1. W2SSe3 (P2/m), sheet, 1 layer: PBE+D3(BJ) harmonic average of the effective mass of holes over crystal directions 0.454 m_0
2. TaSSe (P3m1, #156), V_{Ta}⁰ (site 4 of 4), 36-atom cell, from the pure elements: vdW-DF (remark: doubtful: it includes the strain energy of another functional's geometry) formation energy E_f 3.52 eV
3. InAlPAs (11-20) surface (R3m, #160), 4.1 Å film: RPBE+D3 (remark: doubtful: it includes the strain energy of another functional's geometry) surface energy per unit area 0.58 J m-2
4. bcc iron (110) surface, 6.0 Å film: BLYP surface energy per unit area 1.99 J m-2 [experiment: Fe (δ, Im-3m): mean surface energy 2.22 J/m² (high temperature, near melting point)]